First-principles data

With transition-state theory on r2SCAN+rVV10, we obtain for the reaction [C2H3O2]* + MoCl5 → Cl* + [C2H3O2]MoCl4 at a full inhibitor layer of acetic acid (bound by AcOH + OH* → C2H3O2* + H2O; 3.4 per nm²) on amorphous SiO2 with 4.1 OH per nm² (1.45 nm² cell, gas at 10 Pa) (remark: not checked against measurements; from a constrained structure, not a true saddle; one patch of a glass that a learned potential made; the slab has a lower form; with estimated vibrations) a lg(r_net / s⁻¹) per site, competing pathways excluded, T = 250 °C of -7.0, a lg(r_net / s⁻¹) per site, competing pathways excluded, T = 400 °C of -5.6 and a lg(r_net / s⁻¹) per site, competing pathways excluded, T = 550 °C of -4.6. Calculations on the reaction [C2H5O]* + MoCl5 → Cl* + [C2H5O]MoCl4 at a full inhibitor layer of ethanol (bound by EtOH → C2H5O* + ½ H2; 5.7 per nm²) on clean Ru(0001) surface (at a gas pressure of 10 Pa, in a 1.57 nm² simulation cell) with transition-state theory on rev-vdW-DF2//r2SCAN+rVV10 (remark: not checked against measurements; a lower path may exist; from a constrained structure, not a true saddle; the adsorbed precursor is ionized, so this holds only at about one per cell; the products lie above the transition state; the separated products may be too high; the top may be a constrained point on the way into the layer; with estimated vibrations) yield a lg(r_net / s⁻¹) per site, competing pathways excluded, T = 250 °C of 2.1, a lg(r_net / s⁻¹) per site, competing pathways excluded, T = 400 °C of 1.5 and a lg(r_net / s⁻¹) per site, competing pathways excluded, T = 550 °C of 1.1. Calculations on the reaction O-[C6H11]* + HfCl4 → O-HfCl3* + [C6H11]Cl at a full inhibitor layer of 3-hexyne (bound by hexyne + H* → C6H11*; 2.7 per nm²) on amorphous MoO3 with 4.1 OH/nm² (model of the native oxide on Mo) (at a gas pressure of 10 Pa, in a 1.46 nm² simulation cell) with transition-state theory on rev-vdW-DF2//r2SCAN+rVV10 (remark: not checked against measurements; from a constrained structure, not a true saddle; its electronic state is in doubt; one patch of a glass that a learned potential made; other bonds change too; with estimated vibrations) yield a lg(r_net / s⁻¹) per site, competing pathways excluded, T = 150 °C of -0.8, a lg(r_net / s⁻¹) per site, competing pathways excluded, T = 250 °C of -0.7 and a lg(r_net / s⁻¹) per site, competing pathways excluded, T = 350 °C of -0.7. With transition-state theory on ωB97M-V//r2SCAN+rVV10, we obtain for the reaction N-H* + HfCl4 → N-HfCl3* + HCl at a full inhibitor layer of CF3COOH (bound by CF3COOH + NH2* → C2O2F3* + NH3; 3.4 per nm²), less one molecule per cell, on a-Si3N4 surface bearing 4.3 NH2 groups and 4.3 NH groups per nm² (at a gas pressure of 10 Pa, in a 1.16 nm² simulation cell) (remark: not checked against measurements; its edge-sharing tetrahedra may be unusually reactive; one patch of a glass that a learned potential made; the slab has a lower form; with estimated vibrations) a lg(r_net / s⁻¹) per site, competing pathways excluded, T = 150 °C of 1.0, a lg(r_net / s⁻¹) per site, competing pathways excluded, T = 250 °C of 0.9 and a lg(r_net / s⁻¹) per site, competing pathways excluded, T = 350 °C of 0.6. Calculations on the reaction Ru(tmm)(CO)3 → Ru(tmm)(CO)2* + CO (Ru(tmm)(CO)3 = tricarbonyl(trimethylenemethane)ruthenium) at a full inhibitor layer of bis(dimethylamino)dimethylsilane (bound by SiMe2(NMe2)2 + H* → SiC4H12N* + C2H7N; 2.0 per nm²), less one molecule per cell, on amorphous TiO2 with 4.1 OH per nm² (1.46 nm² cell, gas at 10 Pa) with transition-state theory on HSE06-D3(BJ)//r2SCAN+rVV10 (remark: not checked against measurements; one patch of a glass that a learned potential made; with estimated vibrations) yield a lg(r_net / s⁻¹) per site, competing pathways excluded, T = 150 °C of -11.9, a lg(r_net / s⁻¹) per site, competing pathways excluded, T = 250 °C of -9.8 and a lg(r_net / s⁻¹) per site, competing pathways excluded, T = 350 °C of -8.4. With transition-state theory on r2SCAN+rVV10, we obtain for the reaction MoCl5 → MoCl4* + Cl* at a full inhibitor layer of butyl(dimethylamino)dimethylsilane (bound by SiMe2(nBu)(NMe2) → SiC8H20N* + ½ H2; 2.0 per nm²), less one molecule per cell, on clean W(110) surface (at a gas pressure of 10 Pa, in a 1.48 nm² simulation cell) (remark: not checked against measurements; from a constrained structure, not a true saddle; other bonds change too; the product can fall back, so it assumes a further step that takes 1 s; with estimated vibrations) a lg(r_net / s⁻¹) per site, competing pathways excluded, T = 250 °C of 3.1, a lg(r_net / s⁻¹) per site, competing pathways excluded, T = 400 °C of 2.6 and a lg(r_net / s⁻¹) per site, competing pathways excluded, T = 550 °C of 2.4. Calculations on the reaction O-H* + Ru(tmm)(CO)3 → O-Ru(CO)3(tmm·H)* (Ru(tmm)(CO)3 = tricarbonyl(trimethylenemethane)ruthenium) on wurtzite CoO(0001) with 5.7 bridging OH per nm² (a model of cobalt's native oxide) (1.40 nm² cell, gas at 10 Pa) with transition-state theory on HSE06-D3(BJ)//r2SCAN+rVV10 (remark: r2SCAN+rVV10 missed its lab check on sticking probabilities; the product can fall back, so it assumes a further step that takes 1 s; the saddle may be that of another motion; with estimated vibrations) yield a lg(r_net / s⁻¹) per site, competing pathways excluded, T = 150 °C of -11.1, a lg(r_net / s⁻¹) per site, competing pathways excluded, T = 250 °C of -11.6, a lg(r_net / s⁻¹) per site, competing pathways excluded, T = 350 °C of -11.9 and a lg(r_net / s⁻¹) per site, competing pathways excluded, T = 450 °C of -12.2. Calculations on the reaction Mo(CO)6 → Mo(CO)5* + CO at a full inhibitor layer of 2,2,6,6-tetramethyl-3,5-heptanedione (enol) (bound by Hthd + OH* → C11H19O2* + H2O; 1.8 per nm²) on amorphous Al2O3 with 7.2×10¹⁴ OH/cm² (at a gas pressure of 10 Pa, in a 1.11 nm² simulation cell) with transition-state theory on rev-vdW-DF2//r2SCAN+rVV10 (remark: not checked against measurements; a structure isn't fully relaxed; from a constrained structure, not a true saddle; one patch of a glass that a learned potential made; the final products' energy is unknown; the slab has a lower form; with estimated vibrations) yield a lg(r_net / s⁻¹) per site, competing pathways excluded, T = 150 °C of -57.3, a lg(r_net / s⁻¹) per site, competing pathways excluded, T = 250 °C of -46.4 and a lg(r_net / s⁻¹) per site, competing pathways excluded, T = 350 °C of -39.0. With transition-state theory on HSE06-D3(BJ)//r2SCAN+rVV10, we obtain for the reaction O-H* + Hf(NMe2)4 → O-Hf(NMe2)3* + HNMe2 (Hf(NMe2)4 = tetrakis(dimethylamido)hafnium) at a full inhibitor layer of hexamethyldisilazane (bound by SiMe3(NHSiMe3) + H* → SiC3H9* + SiC3H11N; 2.5 per nm²), less one molecule per cell, on amorphous HfO2 with 6.7×10¹⁴ OH/cm² (at a gas pressure of 10 Pa, in a 1.19 nm² simulation cell) (remark: not checked against measurements; from a constrained structure, not a true saddle; one patch of a glass that a learned potential made; the separated products may be too high; the top may be a constrained point on the way into the layer; with estimated vibrations) a lg(r_net / s⁻¹) per site, competing pathways excluded, T = 150 °C of 4.1, a lg(r_net / s⁻¹) per site, competing pathways excluded, T = 250 °C of 4.1 and a lg(r_net / s⁻¹) per site, competing pathways excluded, T = 350 °C of 3.5. Calculations on the reaction O-[C3H9Si]* + Hf(NMe2)4 → O-Hf(NMe2)3* + [C3H9Si]NMe2 (Hf(NMe2)4 = tetrakis(dimethylamido)hafnium) at a full inhibitor layer of (dimethylamino)trimethylsilane (bound by SiMe3(NMe2) + H* → SiC3H9* + C2H7N; 3.0 per nm²), less one molecule per cell, on hydroxylated m-ZrO2(-111) with 4.5 bridging OH/nm² (at a gas pressure of 10 Pa, in a 1.33 nm² simulation cell) with transition-state theory on ωB97M-V//r2SCAN+rVV10 (remark: not checked against measurements; from a constrained structure, not a true saddle; the separated products may be too high; with estimated vibrations) yield a lg(r_net / s⁻¹) per site, competing pathways excluded, T = 150 °C of -16.6, a lg(r_net / s⁻¹) per site, competing pathways excluded, T = 250 °C of -14.6 and a lg(r_net / s⁻¹) per site, competing pathways excluded, T = 350 °C of -13.2. With transition-state theory on r2SCAN+rVV10, we obtain for the reaction [CH3S]* + Ru(tmm)(CO)3 → [CH3S]Ru(tmm)(CO)2* + CO (Ru(tmm)(CO)3 = tricarbonyl(trimethylenemethane)ruthenium) at a full inhibitor layer of methanethiol (bound by MeSH → CH3S* + ½ H2; 6.1 per nm²) on clean Cu(111) surface (at a gas pressure of 10 Pa, in a 1.48 nm² simulation cell) (remark: not checked against measurements; an unconfirmed saddle; with estimated vibrations) a lg(r_net / s⁻¹) per site, competing pathways excluded, T = 150 °C of -18.4, a lg(r_net / s⁻¹) per site, competing pathways excluded, T = 250 °C of -15.0 and a lg(r_net / s⁻¹) per site, competing pathways excluded, T = 350 °C of -12.6. With transition-state theory on HSE06-D3(BJ)//r2SCAN+rVV10, we obtain for the reaction O-H* + MoCp2H2 → O-MoH(C5H5)2* + H2 (MoCp2H2 = bis(cyclopentadienyl)dihydridomolybdenum) on native oxide of tungsten, modeled as amorphous WO3 with 4.1 OH per nm² (at a gas pressure of 10 Pa, in a 1.46 nm² simulation cell) (remark: r2SCAN+rVV10 missed its lab check on sticking probabilities; an upper limit; from a constrained structure, not a true saddle; its electronic state is in doubt; one patch of a glass that a learned potential made; with estimated vibrations) a lg(r_net / s⁻¹) per site, competing pathways excluded, T = 150 °C of -19.3, a lg(r_net / s⁻¹) per site, competing pathways excluded, T = 250 °C of -14.8, a lg(r_net / s⁻¹) per site, competing pathways excluded, T = 350 °C of -12.6 and a lg(r_net / s⁻¹) per site, competing pathways excluded, T = 450 °C of -11.0. With transition-state theory on r2SCAN+rVV10, we obtain for the reaction Ru(tmm)(CO)3 → C7H5O3Ru* + H* (by C-H scission; Ru(tmm)(CO)3 = tricarbonyl(trimethylenemethane)ruthenium) at a full inhibitor layer of ethanol (bound by EtOH → C2H5O* + ½ H2; 5.9 per nm²) on clean Mo(110) surface (at a gas pressure of 10 Pa, in a 1.54 nm² simulation cell) (remark: not checked against measurements; an unconfirmed saddle; assumes that the H is carried off; the inhibitors move aside, over an unknown barrier; with estimated vibrations) a lg(r_net / s⁻¹) per site, competing pathways excluded, T = 150 °C of -0.3, a lg(r_net / s⁻¹) per site, competing pathways excluded, T = 250 °C of -0.9 and a lg(r_net / s⁻¹) per site, competing pathways excluded, T = 350 °C of -1.2. Calculations on the reaction [C6H5N]H* + Ru(EtCp)(dmpd) → [C6H5N]Ru(EtCp)* + Hdmpd (Ru(EtCp)(dmpd) = (2,4-dimethylpentadienyl)(ethylcyclopentadienyl)ruthenium) at a full inhibitor layer of aniline (bound by aniline → C6H6N* + ½ H2; 4.5 per nm²), less one molecule per cell, on clean TiN(100) (at a gas pressure of 10 Pa, in a 1.78 nm² simulation cell) with transition-state theory on optB88-vdW//r2SCAN+rVV10 (remark: not checked against measurements; from a constrained structure, not a true saddle; its electronic state is in doubt; the final products' energy is unknown; with estimated vibrations) yield a lg(r_net / s⁻¹) per site, competing pathways excluded, T = 150 °C of -47.1, a lg(r_net / s⁻¹) per site, competing pathways excluded, T = 250 °C of -38.4 and a lg(r_net / s⁻¹) per site, competing pathways excluded, T = 350 °C of -32.5. With transition-state theory on HSE06-D3(BJ)//r2SCAN+rVV10, we obtain for the reaction N-H* + MoCp2H2 → N-MoH2(C5H5)* + CpH (MoCp2H2 = bis(cyclopentadienyl)dihydridomolybdenum) on NH2/NH3-terminated AlN(0001), with NH2 on 3/4 and NH3 on 1/4 of the topmost Al atoms (at a gas pressure of 10 Pa, in a 1.00 nm² simulation cell) (remark: r2SCAN+rVV10 missed its lab check on sticking probabilities; other bonds change too; the polar slab has an unscreened field) a lg(r_net / s⁻¹) per site, competing pathways excluded, T = 150 °C of -33.4, a lg(r_net / s⁻¹) per site, competing pathways excluded, T = 250 °C of -27.1, a lg(r_net / s⁻¹) per site, competing pathways excluded, T = 350 °C of -22.8 and a lg(r_net / s⁻¹) per site, competing pathways excluded, T = 450 °C of -19.7.